Q: What does PBEsol give for the (010) surface of orthorhombic Ta₃CN₂ [Amm2, no. 38] (18.3 Å film)?
A: The mean distance to the nearest neighbour is 2.065 Å, the distance between the film's outermost nuclei is 17.35 Å and the shortest distance between two atoms is 1.979 Å.